First-principles data

crystal, symmetry, theory, result, expt.
MnHfF6, Fm-3m, r2SCAN meta-GGA, density ρ 4.18 g/cm³; energy relative to competing phases 4 meV per atom; E_coh per atom 5.49 eV per atom, "density = 4.25 g/cm³ (X-ray density, X-ray powder diffraction)"
potassium stannate, Pnma, r2SCAN meta-GGA, density ρ 3.88 g/cm³; energy relative to competing phases -22 meV per atom; E_coh per atom 4.03 eV per atom, "density = 3.83 g/cm³ (X-ray density, X-ray diffraction)"
MgGaF₅, C222₁, r2SCAN meta-GGA, density ρ 4.09 g/cm³; energy relative to competing phases 17 meV per atom; E_coh per atom 4.56 eV per atom, -
ThSiTe, I4/mmm, r2SCAN+rVV10, density ρ 8.08 g/cm³; energy relative to competing phases 30 meV per atom; E_coh per atom 5.58 eV per atom; electronic density of states at the Fermi level N(EF) 0.20 per eV per atom, "ThSiTe (tetragonal): density = 8.07 g/cm³ (powder, calculated from X-ray cell)"
Ni₅GaP, P4/mmm, r2SCAN meta-GGA, density ρ 8.31 g/cm³; energy relative to competing phases -39 meV per atom; E_coh per atom 4.66 eV per atom; electronic density of states at the Fermi level N(EF) 0.14 per eV per atom, -
Sb2S, C2/m, vdW-DF-cx, density ρ 5.29 g/cm³; energy relative to competing phases 155 meV per atom; electronic density of states at the Fermi level N(EF) 0.11 per eV per atom, -
Ba₂GeSe, Cmcm, r2SCAN+rVV10, density ρ 5.07 g/cm³; energy relative to competing phases 39 meV per atom; E_coh per atom 4.33 eV per atom; electronic density of states at the Fermi level N(EF) 0.21 per eV per atom, -
AgCrTiS₄, I2₁2₁2₁, r2SCAN meta-GGA, density ρ 4.14 g/cm³; energy relative to competing phases 4 meV per atom; E_coh per atom 4.33 eV per atom, -
dimorphite (As4S3), Pnma, r2SCAN+D4, density ρ 3.55 g/cm³; energy relative to competing phases 12 meV per atom, density = 3.6 g/cm³ (dimorphite II)
Co₈Ge, I4/mmm, r2SCAN meta-GGA, density ρ 9.00 g/cm³; energy relative to competing phases 48 meV per atom; E_coh per atom 4.61 eV per atom; electronic density of states at the Fermi level N(EF) 0.63 per eV per atom, -
Sr₃IrN₃, P6₃/m, r2SCAN meta-GGA, density ρ 6.08 g/cm³; energy relative to competing phases 40 meV per atom; E_coh per atom 4.50 eV per atom; electronic density of states at the Fermi level N(EF) 0.47 per eV per atom, -
CaCu₃Pt₄O₁₂, Im3̄, r2SCAN meta-GGA, density ρ 9.46 g/cm³; energy relative to competing phases 38 meV per atom, -
Si₂C₆H₁₈S, C2/c, r2SCAN meta-GGA, density ρ 1.00 g/cm³; energy relative to competing phases 18 meV per atom; E_coh per atom 3.98 eV per atom, -
ScHBr2, Immm, r2SCAN meta-GGA, density ρ 3.42 g/cm³; energy relative to competing phases 98 meV per atom; E_coh per atom 3.67 eV per atom, -
LiFeOF₂, C2/c, r2SCAN+U, density ρ 3.57 g/cm³; energy relative to competing phases 52 meV per atom, -
Ho₂Th, P3̄m1, r2SCAN meta-GGA, density ρ 9.91 g/cm³, -
Sr₂NbO₄, I4/mmm, r2SCAN meta-GGA, density ρ 5.40 g/cm³; energy relative to competing phases 28 meV per atom; E_coh per atom 6.10 eV per atom; electronic density of states at the Fermi level N(EF) 0.24 per eV per atom, -
lithium hexahydridoplatinate(IV), Fm3̄m, r2SCAN meta-GGA, density ρ 4.77 g/cm³; energy relative to competing phases -44 meV per atom; E_coh per atom 2.96 eV per atom, -
Co₁₀Ge₃O₁₆, R3̄m, r2SCAN+U, density ρ 5.94 g/cm³; energy relative to competing phases -8 meV per atom, -
Fe₁₁O₁₂, P1̄, r2SCAN+U, density ρ 5.63 g/cm³; energy relative to competing phases 40 meV per atom, -
RbTlGeS₃, C2/m, r2SCAN+rVV10, density ρ 4.49 g/cm³; energy relative to competing phases -7 meV per atom; E_coh per atom 3.57 eV per atom, -
Ti6Al2N, I4/mmm, r2SCAN meta-GGA, density ρ 4.34 g/cm³; energy relative to competing phases 45 meV per atom; E_coh per atom 5.14 eV per atom; electronic density of states at the Fermi level N(EF) 0.87 per eV per atom, -
rock-salt titanium monocarbide, -, r2SCAN meta-GGA, density ρ 4.91 g/cm³; E_coh per atom 7.13 eV per atom; electronic density of states at the Fermi level N(EF) 0.124 per eV per atom, "density = 4.9 g/cm³ (fibre), cohesive energy = 7.15 eV per atom (NaCl type)"
Ba₃Nb₅O₁₅, P4/mbm, r2SCAN meta-GGA, density ρ 5.82 g/cm³; energy relative to competing phases 1 meV per atom; E_coh per atom 6.64 eV per atom; electronic density of states at the Fermi level N(EF) 0.11 per eV per atom, -